Calculated properties

Task: estimate the r²SCAN result for Fe<sub>6</sub>GeTe<sub>6</sub>S<sub>2</sub> in C222, orthorhombic.
Answer: energy advantage of parallel spin alignment over the best alternative arrangement -263 meV per magnetic atom

Task: estimate the r²SCAN result for TiNbO<sub>4</sub> in I-4m2, tetragonal (remark: the magnetic order is undecided).
Answer: energy advantage of parallel spin alignment over the best alternative arrangement 6 meV per magnetic atom

Q: What does r2SCAN+U give for TaVO<sub>4</sub> in I4<sub>1</sub>md, tetragonal?
A: The energy advantage of parallel spin alignment over the best alternative arrangement is -18 meV per magnetic atom.